{"formula": "PbSiAs2", "case": "two-dimensional (2D) nanosheet", "xc": "PBEsol", "mean 2D Young's modulus [N/m]": 65.47}
{"formula": "rhombohedral Sb", "case": "+2% biaxial strain in (0001), no Poisson relaxation", "xc": "PBEsol", "lowest zone-center optical phonon frequency (negative if imaginary) [cm^-1]": 84.24}
{"formula": "monoclinic ZrMoSe2Te2", "sg": "#6", "xc": "PBE", "density of states within about 0.4 eV of the Fermi energy [states/eV per atom]": 0.642}
{"formula": "trigonal B2AsSb", "sg": "#156", "xc": "WC", "remark": "without LO-TO splitting", "highest-frequency Γ mode without LO–TO splitting [cm^-1]": 662}
{"formula": "monoclinic Ge3Si5", "sg": "#8", "case": "under an applied pressure of 8 GPa", "xc": "SevenNet-l3i5 (machine-learned potential)", "mean atomic volume [Å³ per atom]": 19.9}
{"formula": "tetragonal InYAl2N4", "sg": "#111", "case": "+0.5% (110) biaxial strain", "xc": "PBEsol", "m_h* (harmonic average over directions) [m₀]": 1.367}
{"formula": "tetragonal Sn2P", "sg": "#141", "case": "+2.25% (001) biaxial strain", "xc": "PET-MAD-S 1.6 (machine-learned potential)", "mean atomic volume [Å³ per atom]": 24.1}
{"formula": "orthorhombic TaSnS2Te2", "sg": "#44", "xc": "SevenNet-l3i5 (machine-learned potential)", "remark": "doubtful: it relaxed to a cell whose proportions differ from the given one's by over 8%", "arithmetic mean of the Voigt and Reuss shear moduli [GPa]": 2.63, "Young's modulus (Voigt–Reuss–Hill average) [GPa]": 7.11, "Voigt-Reuss-Hill Poisson ratio ν_VRH": 0.350, "longitudinal sound velocity v_l (polycrystalline) [km/s]": 1.501, "speed of sound (shear waves, polycrystal) [km/s]": 0.721, "Θ_D (elastic) [K]": 74.61}
{"formula": "hexagonal WMoS2Te2", "sg": "#187", "xc": "rVV10", "length of lattice vector a [Å]": 3.391, "unit-cell parameter c [Å]": 13.44, "calculated density [g/cm3]": 7.435, "mean nearest-neighbour distance [Å]": 2.611, "min. Te–1NN distance [Å]": 2.736, "longest Te bond length in the first coordination shell [Å]": 2.736}
{"formula": "tetragonal GeZr4O10", "sg": "#139", "xc": "PBEsol", "mean atomic volume [Å³ per atom]": 10.6}
{"formula": "hexagonal Gd3RuRh", "sg": "#176", "xc": "PBE+U", "mean atomic volume [Å³ per atom]": 24.7}
{"formula": "zinc-blende SiGe", "xc": "PBEsol", "remark": "doubtful: it includes the strain energy of another functional's geometry", "energy per atom referenced to the R3m structure [meV/atom]": -0.17}
{"formula": "monoclinic GeSi3O8", "sg": "#5", "case": "+1% biaxial strain in (001), no Poisson relaxation", "xc": "HSE06@PBE", "calculated bandgap [eV]": 6.55}
{"formula": "tetragonal InScAl2N4", "sg": "#111", "case": "same cell size and shape as InGaAl2N4", "xc": "HSE06", "calculated min. direct gap [eV]": 4.194}
{"formula": "trigonal Ta2NbC3", "sg": "#143", "xc": "SevenNet-l3i5 (machine-learned potential)", "lowest zone-center optical phonon frequency (negative if imaginary) [cm^-1]": 94.91}
{"formula": "trigonal WMo2", "sg": "#164", "case": "+2.4% (0001) biaxial strain", "xc": "PBEsol", "mean atomic volume [Å³ per atom]": 15.9}
{"formula": "CuGaOSe", "sg": "R3m", "case": "at 6 GPa", "xc": "r2SCAN", "density of states within about 0.2 eV of the Fermi energy [states/eV per atom]": 0.344, "mean Fermi velocity ⟨v_F⟩ [10⁵ m/s]": 3.202}
{"formula": "LaAlGe", "sg": "I41md", "case": "+0.75% uniaxial strain along [110]", "xc": "PET-OMat-S (machine-learned potential)", "ΔE vs. the undeformed cell [meV/atom]": 0.523, "longitudinal stress in uniaxial tension (+) or compression (−) [GPa]": 0.915}
{"formula": "rhombohedral Si3C2", "sg": "#160", "xc": "rev-vdW-DF2", "mean atomic volume [Å³ per atom]": 11.9}
{"formula": "orthorhombic TiGeO4", "sg": "#31", "xc": "PBE", "lowest zone-center optical phonon frequency (negative if imaginary) [cm^-1]": 68.91, "mean electronic dielectric constant ε_∞": 6.019, "zero-frequency electronic refractive index (directional average)": 2.453}
{"formula": "LiI", "sg": "Fm-3m", "measured": "band gap 6.1 eV (NaCl structure)", "xc": "HSE06@PBE", "calculated min. direct gap [eV]": 5.460}
{"formula": "cubic Ta3NiAl2C", "sg": "#227", "xc": "PBE", "enthalpy of formation [eV per atom]": -0.59}
{"formula": "trigonal TiSiO4", "sg": "#164", "xc": "MACE-MPA-0 (machine-learned potential)", "mean atomic volume [Å³ per atom]": 20.6}
{"formula": "trigonal Y3ScIn4Ga4N12", "sg": "#156", "xc": "PBEsol", "m_h* (harmonic average over directions) [m₀]": 0.696, "arithmetic mean of the Voigt and Reuss shear moduli [GPa]": 64.46, "Young's modulus (Voigt–Reuss–Hill average) [GPa]": 173.2, "single-crystal elastic constant C11 [GPa]": 300.8, "single-crystal elastic constant C12 [GPa]": 157.3}